{"compound": "scheelite-type NaTcO4", "space_group": "I41/a", "method": "r²SCAN", "net magnetic moment μ [μB/atom]": 0.0}
{"compound": "CsNbS3", "space_group": "Cmc21, No. 36", "method": "r²SCAN+rVV10", "net magnetic moment μ [μB/atom]": 0.0}
{"compound": "Cu3Be2H", "space_group": "I-4m2", "method": "r²SCAN", "net magnetic moment μ [μB/atom]": 0.0}
{"compound": "Zn2PI", "space_group": "P-4m2", "method": "r²SCAN", "net magnetic moment μ [μB/atom]": 0.0}
{"compound": "wolframite-type GaTaO4", "method": "r²SCAN", "net magnetic moment μ [μB/atom]": 0.0}
{"compound": "CsScP2O7", "space_group": "R3m, No. 160", "method": "r²SCAN", "net magnetic moment μ [μB/atom]": 0.0}
{"compound": "beta-SnB4O7", "method": "r²SCAN+rVV10", "net magnetic moment μ [μB/atom]": 0.0}
{"compound": "LaAgSn2O6", "space_group": "Pmn21, No. 31", "method": "r²SCAN", "net magnetic moment μ [μB/atom]": 0.0}
{"compound": "CsPt3Pb3", "space_group": "R-3m", "method": "r²SCAN", "net magnetic moment μ [μB/atom]": 0.0}
{"compound": "Rh6BeAs4", "space_group": "P-6m2, No. 187", "method": "r²SCAN", "net magnetic moment μ [μB/atom]": 0.0}
{"compound": "Li2HgOF2", "space_group": "Cmc21, No. 36", "method": "r²SCAN", "net magnetic moment μ [μB/atom]": 0.0}
{"compound": "V3Te4", "space_group": "C2/m, No. 12", "method": "r²SCAN+rVV10", "remark": "the magnetic order is undecided", "net magnetic moment μ [μB/atom]": 0.0}
{"compound": "Ac3MgAlS7", "space_group": "P63, No. 173", "method": "r²SCAN", "net magnetic moment μ [μB/atom]": 0.0}
{"compound": "Na2CaO", "space_group": "P4/nmm, No. 129", "method": "r²SCAN", "net magnetic moment μ [μB/atom]": 0.0}
{"compound": "ThCr2Si2-type LaCo2Si2", "space_group": "I4/mmm", "method": "r²SCAN", "net magnetic moment μ [μB/atom]": 0.0}
{"compound": "Pb3Te2Br2", "space_group": "C2/m, No. 12", "method": "r²SCAN+rVV10", "net magnetic moment μ [μB/atom]": 0.0}
{"compound": "PbNbS2", "space_group": "P63/mmc, No. 194", "method": "rev-vdW-DF2", "net magnetic moment μ [μB/atom]": 0.0}
{"compound": "SrSeO3", "space_group": "Pnma", "method": "r²SCAN", "net magnetic moment μ [μB/atom]": 0.0}
{"compound": "Zn(OH)2", "space_group": "P-3m1, No. 164", "method": "r²SCAN+D4", "net magnetic moment μ [μB/atom]": 0.0}
{"compound": "β-Pb3V2O8", "method": "r²SCAN+rVV10", "net magnetic moment μ [μB/atom]": 0.0}
{"compound": "InGaSbSe2", "space_group": "R-3m, No. 166", "method": "r²SCAN+rVV10", "net magnetic moment μ [μB/atom]": 0.0}
{"compound": "CaCd2P2", "space_group": "P-3m1, No. 164", "method": "r²SCAN+rVV10", "net magnetic moment μ [μB/atom]": 0.0}
{"compound": "B2 YbAg", "method": "r²SCAN+rVV10", "net magnetic moment μ [μB/atom]": 0.0}
{"compound": "3R-AgFeO2", "method": "r²SCAN+U", "net magnetic moment μ [μB/atom]": 0.0}